Computed values

| Compound | Case | Functional | Result |
|---|---|---|---|
| gaseous ReOF4 | name: tetrafluorooxorhenium | ωB97M-V//ωB97X-D3(BJ) | energy of the relaxed cation relative to the cation at the neutral geometry -0.42 eV; change in anion energy upon geometry optimization from the neutral structure -0.41 eV |
| gaseous CF2ClI | name: chlorodifluoroiodomethane | ωB97M-V//ωB97X-D3(BJ) | energy of the relaxed cation relative to the cation at the neutral geometry -0.23 eV; change in anion energy upon geometry optimization from the neutral structure -1.18 eV |
| gaseous WClBr3 | name: tribromochlorotungsten | ωB97M-V//ωB97X-D3(BJ) | energy of the relaxed cation relative to the cation at the neutral geometry -0.21 eV; change in anion energy upon geometry optimization from the neutral structure -0.69 eV |
| gaseous Ru(CO)4 | name: tetracarbonylruthenium | ωB97M-V//ωB97X-D3(BJ) | energy of the relaxed cation relative to the cation at the neutral geometry -1.01 eV; change in anion energy upon geometry optimization from the neutral structure -0.32 eV |
| gaseous Sn(OMe)4 | name: tetramethoxotin | ωB97M-V//ωB97X-D3(BJ) | energy of the relaxed cation relative to the cation at the neutral geometry -0.86 eV |
| gaseous BiF3 | name: bismuth trifluoride | ωB97M-V//ωB97X-D3(BJ) | energy of the relaxed cation relative to the cation at the neutral geometry -0.19 eV; change in anion energy upon geometry optimization from the neutral structure -1.24 eV |
| gaseous SOF | name: fluorooxosulfur | ωB97M-V//ωB97X-D3(BJ) | energy of the relaxed cation relative to the cation at the neutral geometry -0.30 eV; change in anion energy upon geometry optimization from the neutral structure -0.31 eV |
| gaseous In(OEt)3 | name: triethoxoindium | ωB97M-V//ωB97X-D3(BJ) | energy of the relaxed cation relative to the cation at the neutral geometry -0.92 eV |